First-principles data

When the reaction SiH4(g) + H* → SiH3* + H2(g) (exchange with a surface group; the molecule's Si atom gives one of its own H atoms to the leaving group, and takes the surface's) at a surface Si atom on H-terminated Si(001)-(2×1) under +3.0% in-plane strain (surface supercell of 2.51 nm²) is calculated with r²SCAN+rVV10 (remark: not checked against measurements), the adsorption energy of the reactant before it reacts (negative values mean binding) is -0.21 eV, the ΔE_rxn from the separated reactants to the separated products is -0.17 eV, the reaction energy excluding product desorption (separated reactants to adsorbed products) is -0.18 eV and the desorption energy of the gaseous product is 0.01 eV.
When the reaction O-WF5* + AlEt3 → O-WEtF4* + AlEt2F (ligand swap with a co-reactant; following O-H* + WF6 → O-WF5* + HF; the grafted W is bonded to one O of the surface) on α-cristobalite SiO2(101) with 4.9 single silanols per nm² (1.63 nm² cell) is calculated with HSE06-D3(BJ)//r²SCAN+rVV10 with a ωB97M-V cluster correction (remark: not checked against measurements), the adsorption energy of the reactant before it reacts (negative values mean binding) is -1.33 eV, the ΔE_rxn from the separated reactants to the separated products is -0.58 eV, the reaction energy excluding product desorption (separated reactants to adsorbed products) is -2.23 eV and the desorption energy of the gaseous product is 1.65 eV.